First-principles data

C34H22S4 (C2/m) by DFT-LDA (remark: doubtful: the cell may not be fully relaxed) => hole mass (harmonic mean over directions) 1.484 m_e
NaCdBr3 (R-3) by HLE17 (remark: doubtful) => hole mass (harmonic mean over directions) 2.069 m_e